compound & system & functional & remark & quadrupole coupling C_Q of ⁷¹Ga [MHz] & field-gradient asymmetry η \\
\hline
amorphous InGaZnO4 of low density (4.75 g/cm³) & Ga atom (neighbours O at 1.83, 1.85 and 1.86 Å; H at 1.60 Å; nearest metal Zn at 3.12 Å; 1.6 Å from the defect) at an O vacancy holding one H (charge +1; as H on metal; the missing O was bonded to 2 In, 1 Ga and 1 Zn; nearest metals Zn at 2.1 Å, Ga at 2.2 Å, In at 2.6 Å, In at 2.7 Å and Ga at 3.3 Å) & HSE06 on r2SCAN geometries & such values missed their lab check; a learned potential made the glass & 11.6 & 0.66 \\